DFT-r2SCAN run on Sr3PtHf2O9 (space group P21/c) finished: bulk modulus B = 174 GPa
r2SCAN+rVV10 run on K4O(SO4) (space group Cmc21) finished: theoretical density = 2.36 g/cm^3, formation energy ΔEcp relative to the most competing phases = 46 meV atom⁻¹, cohesive energy = 3.89 eV per atom